Computed values

GW (G0W0 from PBEsol) run on 2H-CuAlO2, at 15 GPa finished: calculated band gap = 3.2 eV
r2SCAN run on orthorhombic Al2 Bi2 O9 V2 in Pbam finished: net moment = 0.0 μB/atom
rev-vdW-DF2 run on rhombohedral ordered Sn0.5Si0.5P in R3m finished: energy of formation = 0.0 eV/atom
r2SCAN run on tetragonal ordered Hf0.75Zr0.25O2 in P-42m, uniaxially strained by -3% along [001], zero transverse strain (remark: doubtful: two programs disagree under PBEsol) finished: hole mass (harmonic mean over directions) = 1.927 m_e, energy relative to the unstrained cell = 10.86 meV/atom, uniaxial stress, positive in tension = -11.02 GPa
PET-OMat-S (machine-learned potential) run on orthorhombic Si4 Ti3 V1 in Pmmm, uniaxial strain ε = +1.2% along [100] finished: volume = 14 Å³/atom
HSE06 run on B3PAsSb in Imm2 finished: calculated smallest direct gap = 1.217 eV
r2SCAN run on wurtzite AlSb in P6_3mc, uniaxial strain ε = -1.5% along [0001] finished: energy relative to the unstrained cell = 2.337 meV/atom, uniaxial stress, positive in tension = -1.674 GPa
PBEsol run on trigonal Al1 C1 Hf1 Ta1 in P-3m1 finished: volume = 15 Å³/atom
PET-OMAD-S (machine-learned potential) run on wurtzite AlN in P6_3mc finished: lowest optical phonon at the zone centre (negative if imaginary) = 224.5 cm⁻¹
MACE-MPA-0+D3(BJ) (machine-learned potential) run on 1T-HfS2, (0001) biaxial strain, ε = -1.5% finished: lowest optical phonon at the zone centre (negative if imaginary) = 181.2 cm⁻¹
LDA run on monoclinic ordered PtPdGe0.5Si1.5 in Pm, (001) biaxial strain, ε = -4.5% finished: density of states within about 0.2 eV of the Fermi level = 0.303 states/eV per atom, energy relative to the unstrained cell = 49.11 meV/atom, mean in-plane stress, positive in tension = -11.95 GPa
PBEsol run on cubic As1 Na3 in Fm-3m, uniaxial strain ε = -0.5% along [110] finished: energy relative to the unstrained cell = 0.116 meV/atom, uniaxial stress, positive in tension = -0.147 GPa